Calculated properties

## NiHgP2O7 (C2/c, no. 15)
PBE+U results
magnetization M: 0.18 μB/atom

## HfSiO4 (I41md), on the lattice of HfTiO4
DFT-PBE results
theoretical E_g^dir: 2.791 eV

## In4PAs2Sb (R3m, no. 160), -2.25% biaxial strain in the (0001) plane
GFN1-xTB (tight binding) results
mean atomic volume: 28.5 A^3/atom

## ordered Ge0.5Si0.5O2 (Cmmm, no. 65), +1% uniaxial strain along [001]
GW (G0W0@PBE) results
theoretical E_g: 5.24 eV

## WTaC2 (P4/mmm, no. 123), +1.5% biaxial strain in the (001) plane
DFT (r2SCAN) results
min. optical phonon freq. at Γ (imag. as negative): 102.9 cm⁻¹

## PbCdO2 (P21/m, no. 11)
DFT (r2SCAN) results
average electron effective mass: 0.38 m_e

## cubic K3Sb (Fm-3m), at 0.5 GPa
HSEsol results
theoretical E_g: 1.61 eV
observed: K3Sb (cubic, Fm-3m): band gap 1.4 eV (p-type)

## HfLa2N2S2 (P-6m2, no. 187)
DFT (r2SCAN) results
density ρ: 6.435 g/cm3
average nearest-neighbour interatomic distance: 2.489 Å
lattice parameter a: 3.688 Å
c-axis length: 12.02 Å
mean bond length between the Hf site and its 3 nearest neighbours: 2.129 Å

## ordered AlSe0.75S0.25 (P3m1, no. 156)
PET-OMat-S+D3(BJ) (machine-learned potential) results
mean atomic volume: 23.7 A^3/atom

## AlCuPt2 (I-4m2, no. 119)
PET-MAD-S 1.6 (machine-learned potential) results
isotropic shear modulus μ (Hill approximation): 47.17 GPa
Hill Young's modulus E_H: 130.6 GPa
elastic stiffness coefficient c11: 230.6 GPa
elastic stiffness coefficient c12: 184.6 GPa
elastic stiffness coefficient c13: 151.8 GPa
elastic stiffness coefficient c33: 261.2 GPa

## PtCo3Si4 (R3, no. 146)
RPBE results
N(E) within ~0.2 eV of E_F: 0.431 states/eV per atom

## PtSe2, sheet
DFT-PBEsol results
lattice parameter a: 3.699 Å
average nearest-neighbour interatomic distance: 2.500 Å
z_max − z_min of the atomic positions: 2.599 Å
min. Pt–1NN distance: 2.500 Å
maximum first-shell Pt–neighbour separation r_max: 2.500 Å